We ran B3LYP-D4/C-PCM on the first transition state in the aqueous cleavage of the Zr-O bond of Zr(OH)F2-OZr(OH)3 (a cluster model of ZrO2) by HF2⁻ (3 further explicit waters, etchant at 1 mol/L, a path on which the metal first binds the new group; at this point: Zr-F forms and H transfer) and found that its Zr–O distance to the leaving group is 2.167 Å, its imaginary frequency magnitude is 68 cm⁻¹, its Zr···F distance for the bond being formed is 3.171 Å and its angle between the forming bond and the leaving-group bond is 69 °.